Simulation summary

crystal  system  functional  result
alpha-Al<sub>2</sub>O<sub>3</sub>  complex formed by an aluminum vacancy and gallium replacing aluminum, charge -2, spin 1/2, about C1 symmetry, nucleus: Al with 6 O at 1.83 to 2.00 Å, 2.0 Å from the atom with the most spin  HSE06 hybrid DFT  quadrupole coupling constant C<sub>Q</sub>(²⁷Al) 5.06 MHz; quadrupole asymmetry parameter 0.44; net unpaired spin inside the atomic Voronoi polyhedron -0.005 electrons; PAW-sphere s spin population of the atom -0.001 electrons; N<sub>p</sub>↑ − N<sub>p</sub>↓ in the atom's PAW sphere -0.003 electrons; integrated d spin density inside the atomic PAW sphere -0.002 electrons
AlN  complex formed by titanium replacing aluminum and scandium replacing aluminum, charge 0, spin 1/2, about Cs symmetry, nucleus: Al with 4 N at 1.87 to 1.89 Å, 3.23 Å from the atom with the most spin, mean of 2 alike  DD-PBE0 on HSE06 geometries  quadrupole coupling constant C<sub>Q</sub>(²⁷Al) -2.17 MHz; net unpaired spin inside the atomic Voronoi polyhedron 0.004 electrons